formula & case & functional & remark & result \\
\hline
unsupported GaN(100) film (NaCl structure, Fm-3m, 8 cation layers) & 2×2 cell, with 2 HF taken up on each face per 36 Å² cell & r²SCAN+rVV10 & not checked against measurements; the film left that phase as it relaxed, and what it became depends on the search & effective co-ordination number of cation layer 1, counting inwards from each face and averaging the two 3.9; effective co-ordination number of cation layer 2, counting inwards from each face and averaging the two 4.0; effective co-ordination number of cation layer 3, counting inwards from each face and averaging the two 4.0; effective co-ordination number of cation layer 4, counting inwards from each face and averaging the two 4.0 \\
a free-standing (110) film of 2 cation layers cut from α-PbO2-type (Pbcn) GeO2 & indexed on a 4.3 × 5.3 × 4.8 Å cell, bare & r²SCAN+rVV10 & not checked against measurements & effective co-ordination number of cation layer 1, counting inwards from each face and averaging the two 5.3 \\